Calculated properties

ωB97M-V//ωB97X-D3(BJ) predicts that the gas-phase dissociative electron attachment e⁻ + CoCl2(C2H4) → CoCl(C2H4) + Cl⁻ (remark: not checked against measurements) has a thermochemical threshold energy at 0 K of -0.56 eV.